Ac2MnCrO6 [Cmmm, orthorhombic] by HSE06 → calculated band gap 1.20 eV
CH3LiO3 [Pna21] by HSE06 → calculated band gap 7.22 eV
K2Li2HfSe4 [C2/m] by r2SCAN → calculated band gap 1.41 eV
CsBiCrCl6 [C2, monoclinic] by HSE06 → calculated band gap 3.26 eV
Sr3Au8Bi [R3m] by r2SCAN → calculated band gap 0.00 eV
C28H8F10S4 [P-1] by HSE06 → calculated band gap 1.86 eV
VNi12Sb3 [P4/mmm, tetragonal] by r2SCAN → calculated band gap 0.00 eV
C3H8CaNO7P [P21, monoclinic] by HSE06 → calculated band gap 6.74 eV